compound; system; method; remark; result
an O vacancy with added H near the interface of amorphous Al2O3 on amorphous InGa3Zn2O8; 1.1 Å into the amorphous InGa3Zn2O8 from interface 1; HSE06; "one site in one model; a metastable level; the glass itself may hold the carrier; the passivant doesn't stay bonded at the defect; includes a wider rearrangement of the stack; this method missed its lab check"; transition level above valence band of amorphous InGa3Zn2O8 (+2/+1) 2.54 eV
hydrogen interstitial close to the amorphous HfO2/amorphous InGa3Zn2O8 interface; site in a-InGa3Zn2O8 at 4.9 Å from interface no. 1, bound to 1 O in the +1 state and to 1 Ga plus 1 Zn in the -1 state; HISS; "one site in one model; a metastable level in HSE06; a charge may be bound only by the small cell; the same calculation in HSE06 missed its lab check"; transition level above valence band of amorphous InGa3Zn2O8 (0/-1) 2.01 eV